According to HSE06+SOC, electrons in the conduction band of monoclinic sodium triphosphate (space group C2/c, #15) has a thermoelectric power (TEP) at 600 K with doping of 1e+18 per cubic centimetre of -497 uV/K, a thermoelectric power (TEP) at 600 K with doping of 1e+19 per cubic centimetre of -301 uV/K and a thermoelectric power (TEP) at 600 K with doping of 1e+20 per cubic centimetre of -126 uV/K.